First-principles data

Σ3 (11-1)/(-1-15)[1-10] asymmetric tilt grain boundary in rock-salt TiN | DFT (r2SCAN) (remark: a lower structure may exist) | nearest-neighbour N–N spacing (minimum) 2.85 Å | minimum N-Ti distance 1.96 Å | nearest-neighbour Ti–Ti spacing (minimum) 2.85 Å
(10-14) twin boundary in WC-type TaN | DFT (r2SCAN) (remark: a lower structure may exist) | closest N-N contact distance 2.55 Å | shortest N-Ta distance 2.01 Å | closest Ta-Ta contact distance 2.81 Å